Eu2B2O5 [P-1] by r²SCAN (remark: the magnetic order is undecided) -> magnetic moment 1.56 Bohr magnetons per atom
Mg9V2O12 [C2/m] by r²SCAN -> magnetic moment 0.00 Bohr magnetons per atom
Ge1 Pd2 Pt1 [Pnma] by r²SCAN -> magnetic moment 0.00 Bohr magnetons per atom
Fe1 K4 S8 Sb3 [P-1] by r2SCAN+rVV10 -> magnetic moment 0.00 Bohr magnetons per atom
Cu2 Ge1 Sc1 Si1 Zr1 [I4mm] by r²SCAN -> magnetic moment 0.00 Bohr magnetons per atom
Ba2 Pd1 Rh1 [R-3m] by r²SCAN (remark: the magnetic order is undecided) -> magnetic moment 0.15 Bohr magnetons per atom
ZnS [Pa-3] by r2SCAN+rVV10 -> magnetic moment 0.00 Bohr magnetons per atom
La2NiSi [Pmmn] by r²SCAN -> magnetic moment 0.00 Bohr magnetons per atom